Calculated properties

Formula  Symmetry  System  Functional  Remark  Result
θ-Al2O3  C2/m  vacancy of Al next to a vacancy of O, charge 0, spin 1/2, on the Al site with 4 O at a mean 1.77 Å and the O site with 3 Al at a mean 1.83 Å, about Cs symmetry, nucleus: Al with 4 O at 1.75 to 1.81 Å, 3.13 Å from the atom with the most spin, mean of 2 alike  r2SCAN on HSE06 geometries  -  ²⁷Al quadrupolar coupling constant 5.58 MHz; net unpaired spin inside the atomic Voronoi polyhedron -0.001 electrons
hydroxylated (101) surface of α-cristobalite SiO₂, 4.9 OH nm⁻², all single silanols  -  reaction O-H* + SiH(NMe2)3 → O-Si(NMe2)3* + H2 (first ligand exchange), A = 1.63 nm² per surface cell  r2SCAN+rVV10  -  Si–O distance for the bond formed in the reaction, in the product 1.64 Å
decomposition of adsorbed SiIN(C(CH₃)(NCH₃))(CH₃) to adsorbed N,N'-dimethylacetamidinate and adsorbed SiI over the Co/Si-terminated (100) surface of CoSi  -  Me-amd: N,N'-dimethylacetamidinate  harmonic transition-state theory on r2SCAN+rVV10//rev-vdW-DF2  the same calculation in rev-vdW-DF2 missed its lab check on barriers; an adsorbate has partly split; close to its periodic image, so may depend on the cell's size; the slab's lower magnetic state isn't used  log10 of the forward rate coefficient in s⁻¹ at 200 °C 11.3; log10 of the forward rate coefficient in s⁻¹ at 300 °C 11.5; log10 of the forward rate coefficient in s⁻¹ at 400 °C 11.6
amorphous WO₃ with 4.1 OH/nm² (model of the native oxide on W)  -  reaction O-H* + MoO2Cl2 → O-MoO2Cl* + HCl at a full inhibitor layer of acetic acid (bound by AcOH + OH* → C2H3O2* + H2O; 3.4 per nm²), less one molecule per cell,, A = 1.46 nm² per cell  r2SCAN+rVV10  not checked against measurements; one patch of a glass that a learned potential made  ETS relative to the separated reactants 0.00 eV; barrier height measured from the adsorbed state 0.82 eV; change in transition-state energy due to the inhibitor (inhibited − uninhibited, most favorable site on each) 0.29 eV; energy change of reaction from isolated reactants to adsorbed products -0.22 eV
cation–anion co-doped tetragonal Hf₀.₅Zr₀.₅O₂ (P42/nmc) with Ta on 6.25% of cation sites and N on 3.12% of anion sites  -  zero stress, one Hf₁₅Zr₁₅Ta₂O₆₂N₂ special quasirandom structure (SQS)  DFT-r2SCAN  not checked against measurements; the tetragonal cell has distorted in this method  smallest of the three pseudocubic lattice parameters 5.073 Å; length of the middle pseudocubic axis 5.100 Å; longest cell edge in the pseudocubic setting 5.239 Å
interstitial Ru in amorphous SiBCN containing 8% H  -  EF = Eg/2 above the VBM  r2SCAN+rVV10 on r2SCAN geometries  not checked against measurements; the glass is a bond-switching model; the guest binds to a flaw of the glass in some cells  energetically favored charge state 0.00 e
gas-phase reaction RhCp(CO)2 + NH3 → Rh(NH2)(CO)2 + CpH  -  -  PBE0-D3(BJ)  -  imaginary frequency of the transition state (absolute value) 342 cm-1; dTS(N-H), breaking bond 1.635 Å; dTS(Rh-C), breaking bond 3.222 Å; dTS(C-H), forming bond 1.188 Å; dTS(Rh-N), forming bond 2.052 Å
osmium  P6₃/mmc, no. 194  isolated [2-1-10] wire in vacuum, 0.81 nm in diameter,, 10 atoms per unit cell  DFT-r2SCAN  magnetic here, unlike the bulk, perhaps spuriously; functionals differ widely on its moments; its moments gain little, and may vanish with more k-points  density of states at the Fermi level 0.996 states/(eV atom)
isolated neutral Si–Sn atom pair  -  most stable electronic state found within the spin-unrestricted approach  scalar-relativistic r2SCAN  the basis may hold a barely bound electron too tightly  expectation value of the total spin-squared operator S² at r = 0.45 Å 2.00
melt-quenched amorphous InGaZnO₄ (quench rate 3 K/ps)  -  In atom (bonded to 6 O; 3.94 Å from the defect) at an O vacancy (charge 0; the missing O was bonded to 2 In and 1 Ga; nearest metals Ga at 1.6 Å, In at 1.8 Å, In at 2.4 Å, Ga at 3.3 Å and Zn at 3.4 Å)  DFT-r2SCAN  such values missed their lab check, which had only other elements; a learned potential made the glass  ¹¹⁵In nuclear quadrupole coupling constant (C_Q) 149 MHz; electric field gradient asymmetry parameter 0.27
monoclinic ZrO2  P21/c  interstitial Mo  r2SCAN with HSE06 band edges  a lower state may be missing; an unsure finite-size correction; such peaks were too low in GaN  luminescence peak if a centre of charge +2 captures a hole radiatively 1.86 eV
(110) surface of molybdenum with a 2×1 superstructure of oxygen in threefold hollows at half-monolayer coverage  -  O atom (bonded to H and C; donating an H bond to O) of intact adsorbed EtCOOH, areal coverage of 0.89 per square nanometer  r2SCAN on r2SCAN+rVV10 geometries  -  ground-state q_Bader(O) -1.21 e; Bader charge on core-ionised O, counting the hole's positive charge -0.75 e; extra electrons in the adsorbate's Bader volumes with the core hole relative to the ground state (overestimate of charge transfer) 0.64
free-standing (111) slab of polar orthorhombic (Pca21) HfO₂ with 5 cation layers  -  top and bottom surfaces each with 4 adsorbed H₂O per 45 Å² cell, polar direction c  r2SCAN+rVV10  not checked against measurements  polar displacement in the middle of the film as a fraction of the bulk value, along the bulk displacement direction 73 %; in-plane polar displacement of cations relative to anions at the film centre (magnitude) 0.212 Å; polar displacement Δz (cation minus anion) in the central layers of the slab, toward the positive surface 0.065 Å
AlIr  Pm-3m, no. 221  freestanding 2.96-nm-thick (110)-oriented thin film, 14 atomic layers thick, [001] transport at 300 K, states projected onto atom-centered spheres  DFT-r2SCAN  -  relative surface-state contribution to the ballistic conductance (states with over 75% weight within 5 Å of the surface) 37 %
the aqueous cleavage of the Ti-O bond of Ti(OH)3-OSi(OH)3 (a cluster model of a silicate of Ti) by OH⁻  -  3 further explicit waters, etchant at 1 mol/L, hydrolysis  r2SCAN-D4/SMD//B3LYP-D4  this method missed its lab check; the vibrations don't confirm a saddle; includes the metal's uptake of water; the metal may hold too few waters; forms with a further bridge, which can be much lower, were left out  free energy barrier to Ti–O bond breaking measured from the isolated reactants at 25 °C -18.2 kJ mol⁻¹
NHN* dissociation to N₂* + H* at the (110) surface of tungsten  -  -  RPBE//rev-vdW-DF2  not checked against measurements  reaction energy with each species adsorbed separately -0.37 eV